| formula | functional | real part of the dielectric function at 633 nm | imaginary permittivity ε″ at 633 nm |
|---|---|---|---|
| face-centered cubic potassium metal | DFT (r2SCAN) | -3.4 | 0.27 |